detailed balance with unit sticking on RPBE//rev-vdW-DF2 predicts that NH3 adsorbed on Co/Si-terminated CoSi2(110) (remark: the same calculation in rev-vdW-DF2 missed its lab check on binding energies) has a base-10 logarithm of the desorption rate constant in s⁻¹ at 200 °C of 9.6, a base-10 logarithm of the desorption rate constant in s⁻¹ at 300 °C of 10.6 and a base-10 logarithm of the desorption rate constant in s⁻¹ at 400 °C of 11.2. detailed balance with unit sticking on optB88-vdW//rev-vdW-DF2 gives Cu(hfac)2 adsorbed on Al-terminated θ-CuAl2(001) (hfac: hexafluoroacetylacetonate) (remark: the same calculation in rev-vdW-DF2 missed its lab check on binding energies) a base-10 logarithm of the desorption rate constant in s⁻¹ at 200 °C of -50.4, a base-10 logarithm of the desorption rate constant in s⁻¹ at 300 °C of -38.2 and a base-10 logarithm of the desorption rate constant in s⁻¹ at 400 °C of -29.6. detailed balance with unit sticking on r2SCAN+rVV10//rev-vdW-DF2 gives SiI3N(CH3)2 adsorbed on Si-terminated TaSi2(10-12) (remark: the same calculation in rev-vdW-DF2 missed its lab check on binding energies) a base-10 logarithm of the desorption rate constant in s⁻¹ at 200 °C of 9.5, a base-10 logarithm of the desorption rate constant in s⁻¹ at 300 °C of 11.0 and a base-10 logarithm of the desorption rate constant in s⁻¹ at 400 °C of 12.1. detailed balance with unit sticking on r2SCAN+rVV10//rev-vdW-DF2 predicts that the BCl3 adsorbate on Mo(110) (remark: the same calculation in rev-vdW-DF2 missed its lab check on binding energies) has a base-10 logarithm of the desorption rate constant in s⁻¹ at 200 °C of -8.2, a base-10 logarithm of the desorption rate constant in s⁻¹ at 300 °C of -4.0 and a base-10 logarithm of the desorption rate constant in s⁻¹ at 400 °C of -1.0. detailed balance with unit sticking on r2SCAN+rVV10//rev-vdW-DF2 predicts that Ru(CH2CHCHCH2)(PhEt) adsorbed on Ru(10-15) (PhEt: ethylbenzene) (remark: the same calculation in rev-vdW-DF2 missed its lab check on binding energies) has a base-10 logarithm of the desorption rate constant in s⁻¹ at 200 °C of -37.2, a base-10 logarithm of the desorption rate constant in s⁻¹ at 300 °C of -27.7 and a base-10 logarithm of the desorption rate constant in s⁻¹ at 400 °C of -21.1. detailed balance with unit sticking on rev-vdW-DF2 gives CpH adsorbed on Ni/Si-terminated NiSi(010) (axes b < a < c) (remark: this method missed its lab check on binding energies) a base-10 logarithm of the desorption rate constant in s⁻¹ at 200 °C of -5.2, a base-10 logarithm of the desorption rate constant in s⁻¹ at 300 °C of -1.1 and a base-10 logarithm of the desorption rate constant in s⁻¹ at 400 °C of 1.8. detailed balance with unit sticking on RPBE//rev-vdW-DF2 gives MoOBr3 adsorbed on the Mo/N-terminated (001) surface of β-Mo2N (remark: the same calculation in rev-vdW-DF2 missed its lab check on binding energies) a base-10 logarithm of the desorption rate constant in s⁻¹ at 200 °C of -17.8, a base-10 logarithm of the desorption rate constant in s⁻¹ at 300 °C of -11.3 and a base-10 logarithm of the desorption rate constant in s⁻¹ at 400 °C of -6.8. detailed balance with unit sticking on r2SCAN+rVV10//rev-vdW-DF2 gives CH2CHNCH2 adsorbed on Si-terminated NiSi2(111) (remark: the same calculation in rev-vdW-DF2 missed its lab check on binding energies) a base-10 logarithm of the desorption rate constant in s⁻¹ at 200 °C of -4.8, a base-10 logarithm of the desorption rate constant in s⁻¹ at 300 °C of -0.8 and a base-10 logarithm of the desorption rate constant in s⁻¹ at 400 °C of 2.1.